{"formula": "FeCaGe2O6", "sg": "C2/c, #15", "xc": "HSE", "calculated VBM–CBM gap [eV]": 1.79}
{"formula": "TaW4", "sg": "I4/m", "case": "neutral Ta vacancy, 25-atom cell, Ta-rich", "xc": "r2SCAN+SOC", "remark": "doubtful: it includes the strain energy of another functional's geometry", "defect formation enthalpy ΔH_f [eV]": 4.92}
{"formula": "Ni3Sb", "sg": "Pm-3n", "case": "neutral Sb vacancy, 32-atom cell, Sb-rich", "xc": "r2SCAN+rVV10", "defect formation enthalpy ΔH_f [eV]": 4.01}
{"formula": "Mo2VTiO6", "sg": "R3, #146", "case": "Ti-site Sc (Sc_Ti), 1 in 4", "xc": "r2SCAN+rVV10", "remark": "doubtful: the cells may differ in a second way, such as a distortion that only some of them made, so their differences needn't come from the stated change", "substitution energy [eV]": -1.53}
{"formula": "Hg2SiTe4(101) surface", "sg": "I-42m, #121", "case": "5.6 Å film", "xc": "HISS", "calculated minimum vertical band gap [eV]": 2.584}
{"formula": "BaGe2", "sg": "P6/mmm, #191", "xc": "OFR2", "remark": "doubtful", "N(E) within ~0.4 eV of E_F [states/eV per atom]": 0.545}
{"formula": "RhCo2Ni3Al6", "sg": "Amm2", "case": "Fe substituting for Co (site 2 of 2), 1 in 4", "xc": "r2SCAN+rVV10", "substitution energy [eV]": 0.52}
{"formula": "GaIn4Sc5(101) surface", "sg": "P4/mmm, #123", "case": "9.4 Å film", "xc": "r²SCAN", "calculated VBM–CBM gap [eV]": 0.00}
{"formula": "Mo3NbC2N2", "sg": "P-6m2, #187", "case": "neutral Mo monovacancy (V_Mo) (next to 6 C), 32-atom cell, from the pure elements", "xc": "DFT-LDA", "remark": "doubtful: it includes the strain energy of another functional's geometry", "defect formation enthalpy ΔH_f [eV]": 6.75}
{"formula": "TiNb2Ru3", "sg": "P-3m1", "xc": "r²SCAN", "cell volume per atom [A^3/atom]": 15.3}
{"formula": "MoW3", "sg": "P4/mmm, #123", "case": "neutral interstitial C atom (C_i), 32-atom cell, from the pure elements", "xc": "r²SCAN", "defect formation enthalpy ΔH_f [eV]": 1.97}
{"formula": "InTi3N(100) surface", "sg": "C2/m, #12", "case": "8.9 Å film", "xc": "HSE", "remark": "doubtful: it includes the strain energy of another functional's geometry", "surface energy per unit area [J/m^2]": 1.73}
{"formula": "Au8PdMg2(110) surface", "sg": "C2/m, #12", "case": "11.6 Å film", "xc": "r²SCAN", "work function [eV]": 4.44}
{"formula": "Al3Cu2La3", "sg": "P21/m, #11", "case": "Cu-site Ni (Ni_Cu), 1 in 8", "xc": "MACE-MPA-0 (machine-learned potential)", "substitution energy [eV]": -0.32}
{"formula": "CoAsO4(110) surface", "sg": "Imma, #74", "case": "10.0 Å film", "xc": "HSE", "mean nearest-neighbour distance [Å]": 1.802, "vertical distance between the film's topmost and bottommost nuclei [Å]": 8.336, "minimum interatomic distance [Å]": 1.711}
{"formula": "ZnHgO2(10-10) surface", "sg": "R-3m, #166", "case": "5.5 Å film", "xc": "r²SCAN", "mean nearest-neighbour distance [Å]": 1.933, "vertical distance between the film's topmost and bottommost nuclei [Å]": 6.112, "minimum interatomic distance [Å]": 1.836}